DFT results

Crystal; Symmetry; Case; Functional; Remark; Result
SrPtZn; P4/nmm; -; PET-MAD-S 1.6 (machine-learned potential); -; mean atomic volume 23.0 Å³ per atom
LaTa2Ru3; P4/mmm; -; HSE06; -; "density of states within about 0.4 eV of the Fermi energy 0.449 states/eV per atom; highest phonon frequency at q = 0 for the cell used in the calculation 248.8 cm⁻¹"
HgBiOS; C2; -; MACE-MPA-0 (machine-learned potential); -; formation energy from the elements -0.69 eV per atom
SrHN; I4mm; -; HSE06; -; "a-axis length 3.785 angstrom; c-axis lattice parameter 6.006 angstrom; mass density 3.962 g cm⁻³; ⟨dNN⟩ 1.499 angstrom"
LaMoN3; Ama2; -; r²SCAN; -; mean atomic volume 16.3 Å³ per atom
WFe3Si2; P4/mmm; uniaxial [100] strain of +1.5%, laterally clamped; HSE06; -; calculated energy gap 0.00 eV
Ta2WSiC4; P3m1; (0001) biaxial strain, ε = +0.8%; MACE-MPA-0 (machine-learned potential); -; minimum optical phonon frequency ω_min at the Γ point (imaginary modes negative) 51.64 cm⁻¹
NbW; Fd-3m; -; r²SCAN; -; mean atomic volume 16.7 Å³ per atom
Cd3Sn2SeTe4; I4mm; -; optB88-vdW; doubtful: it includes the strain energy of another functional's geometry; formation energy from the elements -0.32 eV per atom
La2Ni3Sn; P-6m2; -; r²SCAN+SOC; -; mean atomic volume 21.8 Å³ per atom
C16 RhZr2; -; -; HISS; -; mean atomic volume 20.0 Å³ per atom
Rb2HfCl2I4; C2/m; +1% uniaxial strain along [100], other dimensions held; HSEsol; -; calculated energy gap 3.26 eV
Sc2CuAl3; R-3m; -; WC+SOC; -; density of states within about 0.2 eV of the Fermi energy 0.793 states/eV per atom
Hf4Nb4InGa; Cmmm; -; HSE06; -; mean atomic volume 19.7 Å³ per atom
Hf2RuNi; P4/mmm; with the lattice vectors of Hf2RuRh; PBEsol; -; "basal-plane resistivity scaling figure of merit (ρ0λ) 12.01 10⁻¹⁶ Ω m²; out-of-plane (c-axis) ρλ product 7.650 10⁻¹⁶ Ω m²"
zinc metatitanate; P-1; (001) in-plane biaxial strain of +2%, no out-of-plane cell relaxation; HSE06+BSE; -; "EB of the lowest-lying direct exciton 1.256 eV; lowest bright exciton energy 4.077 eV; 589 nm refractive index with excitonic contributions included 2.054"